Computed values

1. Zr2NbBeB5 [P3m1]: phonons alone in r²SCAN, at 300 K electron λ_mfp (300 K, r2SCAN) 38.6 nm
2. HgWS2 [R3m]: r²SCAN+rVV10 density ρ 9.19 g/cm3, atomisation energy per atom 4.48 eV atom⁻¹